DFT results

We ran r²SCAN on the gallium aluminum phosphide Ga2AlP3 in No. 8 (39% unlike-species pairs, Cm ordering) and found that its calculated density is 3.532 g/cm³, its nearest-neighbor distance averaged over all atoms is 2.359 Å, its cell parameter a is 14.32 Å, its lattice parameter b is 3.849 Å, its lattice constant c is 9.197 Å and its interaxial angle β in the conventional cell is 105.9 degrees.

We ran PBEsol on the Fe-Co-Li compound FeCo5Li2 in No. 139 and found that its calculated density is 7.129 g/cm³, its nearest-neighbor distance averaged over all atoms is 2.388 Å, its cell parameter a is 3.959 Å, its lattice constant c is 10.83 Å and its average Li-site bond length (14 nearest neighbors) is 2.567 Å.

When the gallium telluride Ga2Te3 in No. 70 is calculated with PBEsol, the calculated density is 6.592 g/cm³, the nearest-neighbor distance averaged over all atoms is 2.757 Å, the cell parameter a is 7.776 Å, the lattice parameter b is 11.34 Å, the lattice constant c is 23.87 Å and the average Ga-site bond length (6 nearest neighbors) is 2.831 Å. As measured, Ga2Te3 (sphalerite, F-43m) has a density of 5.75 g/cm³.

When the V-Ir-Co compound VIr2Co in No. 59 is calculated with PBEsol, the calculated density is 16.22 g/cm³, the nearest-neighbor distance averaged over all atoms is 2.561 Å, the cell parameter a is 4.172 Å, the lattice parameter b is 5.349 Å, the lattice constant c is 4.536 Å and the average V-site bond length (12 nearest neighbors) is 2.610 Å.